DFT results

| Formula | Symmetry | Functional | Mean Bader effective charge Q_B of La [e] | Mean Bader effective charge Q_B of Te [e] | Mean Bader effective charge Q_B of Cl [e] | Mean Bader effective charge Q_B of O [e] |
|---|---|---|---|---|---|---|
| monoclinic La5O4(TeO3)2Cl3 | C2/m | r²SCAN | 2.18 | 2.35 | -0.78 | -1.32 |